## α-cristobalite SiO2(101) with 4.9 single silanols per nm², loss peak (mostly the O-H stretch of weakly hydrogen-bonded OH bonded to Si; the lower in wavenumber of 2 such) in the infrared difference spectrum (after less before, reacting groups only, field normal to the surface, 20 cm-1 line width) of the step O-SiMe3* + ZrCl4 → O-ZrCl3* + SiMe3Cl (earlier: SiMe3(NMe2) binds at O-H and loses NMe2 as HNMe2), 1.6 nm² cell
r2SCAN+rVV10 results
remark: not checked against measurements; the product may have lower forms
decrease in IR intensity per cell (single-line equivalent, matched by peak height): 15 km/mol